Simulation summary

amorphous InGaZnO4 surface model (OH coverage = 6.9 nm⁻²), band of the Zr-O stretch of O bonded to two Zn and Zr (one mode per cell) at the reacting site before the step O-ZrCl3* + H2O → O-ZrCl2(OH)* + HCl (earlier: ZrCl4 binds at O-H and loses Cl as HCl), 1.2 nm² surface cell / r2SCAN+rVV10 (remark: such values missed their lab check in r2SCAN+rVV10; one small patch, and a learned potential made the glass; other bonds also changed, which the equation doesn't show) / harmonic vibrational frequency: 698 cm-1 / harmonic wavenumber after deuteration (H → D): 693 cm-1
hydroxylated α-cristobalite SiO2(101) (single silanols, 4.9 OH/nm²), band of the O-H stretch of weakly hydrogen-bonded OH bonded to Si (the higher in wavenumber of 2 such; 3 modes per cell) at the reacting site before the step O-H* + MoOCl4 → O-MoOCl3* + HCl, 1.6 nm² surface cell / GGA-PBEsol (remark: such values missed their lab check in r2SCAN+rVV10) / intensity-weighted mean harmonic frequency: 3587 cm-1
hydroxyl-terminated monoclinic HfO2(-111) with 2.3 terminal and 2.3 bridged OH per nm², band of the antisymmetric deformation of CH3 bonded to S (2 modes per cell) at the reacting site after the step OH* + MeSO3H → O3SMe* + H2O, 1.3 nm² surface cell / r2SCAN+rVV10 (remark: such values missed their lab check in r2SCAN+rVV10; the product may have lower forms) / intensity-weighted mean harmonic frequency: 1445 cm-1 / harmonic wavenumber after deuteration (H → D): 1040 cm-1
clean W(110), band of the C-O stretch of O bonded to C and W (mixed with the umbrella of CH3 bonded to C; the lower in wavenumber of 2 such; 2 modes per cell) at the reacting site after the step Ru(dmbd)(CO)3 → Ru(dmbd)(CO)2* + CO* (dmbd = 2,3-dimethylbutadiene), 1.1 nm² surface cell / GGA-PBEsol (remark: such values missed their lab check in r2SCAN+rVV10; the product may have lower forms) / intensity-weighted mean harmonic frequency: 1347 cm-1
β-Si3N4(0001) functionalized with NH2 at 6.0/nm² and NH at 6.0/nm², band of the Si-N stretch of NH2 bonded to Mo and Si (one mode per cell) at the reacting site after the step Mo(CO)6 → Mo(CO)5* + CO, 1.5 nm² surface cell / rev-vdW-DF2 (remark: such values missed their lab check in r2SCAN+rVV10; the product may have lower forms) / harmonic vibrational frequency: 758 cm-1
α-germanium, substitutional Sb dopant adjacent to interstitial O, at the measured lattice, charge +1, C1 symmetry, local vibrational mode: the highest of 2, an asymmetric Ge-O-Ge stretch / HSE06 / harmonic frequency calculated in the 64-atom host supercell with one k-point: 858 cm-1
bare Ru(0001), band of the symmetric W-F stretch of F bonded to Ru and W (one mode per cell) at the reacting site after the step WF6 → WF5* + F*, 1.0 nm² cell / rev-vdW-DF2 (remark: such values missed their lab check in r2SCAN+rVV10; the product may have lower forms) / harmonic vibrational frequency: 511 cm-1
surface-hydroxylated α-Al2O3(0001) with bridge-bonded OH at an areal density of 15.3 nm⁻², band of the bend of OH bonded to two Al and Ru (the 3rd highest in wavenumber of 3 such; 2 modes per cell) at the reacting site after the step O-H* + Ru(EtCp)2 → O-Ru(EtCp)* + EtCpH, 1.4 nm² surface cell / rev-vdW-DF2 (remark: such values missed their lab check in r2SCAN+rVV10; the product may have lower forms) / intensity-weighted mean harmonic frequency: 861 cm-1
Si(100)-(2×1), with one H on each dimer atom, band of the antisymmetric C-H stretch of CH3 bonded to C (4 modes per cell) at the reacting site after the step Si-H* + Hf(MeCp)2Me(OMe) → Si-Hf(MeCp)2(OMe)* + CH4, 1.2 nm² cell / rev-vdW-DF2 (remark: the product may have lower forms) / intensity-weighted mean harmonic frequency: 3001 cm-1